DFT results

1. AcCeK2O4 (P2/m): r2SCAN+U conduction-band effective mass 0.65 mₑ
2. ordered LiI0.5Br0.25Cl0.25 (Pmn21): r2SCAN+rVV10 conduction-band effective mass 0.42 mₑ
3. Ti2PbO5 (Pmmn): DFT-r2SCAN conduction-band effective mass 1.70 mₑ
4. GaCuTe4Cl4 (P21/c): r2SCAN+rVV10 conduction-band effective mass 0.97 mₑ
5. NpRbBr6 (C2/m): r2SCAN+rVV10 conduction-band effective mass 3.50 mₑ
6. Zn4AsPI2 (I-4): r2SCAN+rVV10 conduction-band effective mass 0.16 mₑ
7. AuAsF6 (C2/c): DFT-r2SCAN conduction-band effective mass 0.80 mₑ
8. LiUN2 (I41/amd): DFT-r2SCAN conduction-band effective mass 5.90 mₑ
9. La2Te4SO14 (P-1): DFT-r2SCAN conduction-band effective mass 2.00 mₑ
10. CrLi4SbPo2O12 (P1): DFT-r2SCAN conduction-band effective mass 6.50 mₑ
11. BiCsF4 (Cmcm): DFT-r2SCAN conduction-band effective mass 0.71 mₑ
12. C4H6O4Zn (P21/c): r2SCAN+rVV10 conduction-band effective mass 4.30 mₑ
13. NpAg2Br5 (P1): r2SCAN+rVV10 conduction-band effective mass 15.00 mₑ
14. N5H16RhO3Cl6 (R32): r2SCAN+rVV10 conduction-band effective mass 1.90 mₑ
15. RhAsS4 (C2/m): r2SCAN+rVV10 conduction-band effective mass 0.54 mₑ
16. U2CeCs2Se6 (C2/m): r2SCAN+rVV10 conduction-band effective mass 1.60 mₑ
17. VLaSrO4 (Cc): r2SCAN+U conduction-band effective mass 2.40 mₑ
18. Ra2OIF (C2/m): r2SCAN+rVV10 conduction-band effective mass 0.36 mₑ
19. Rb2Cu2PuSe4 (C2/m): r2SCAN+rVV10 conduction-band effective mass 5.40 mₑ
20. SrCrF5 (C2/c): r2SCAN+U conduction-band effective mass 2.10 mₑ
21. Mg3Te2Se (Cc): r2SCAN+rVV10 conduction-band effective mass 0.21 mₑ
22. C16H14CuO6 (P21/c): r2SCAN+rVV10 conduction-band effective mass 45.00 mₑ
23. C4H8Cl2CoO2 (C2/c): r2SCAN+rVV10 conduction-band effective mass 20.00 mₑ
24. tin(II) oxide (SnO) (I4/m): r2SCAN+rVV10 conduction-band effective mass 0.81 mₑ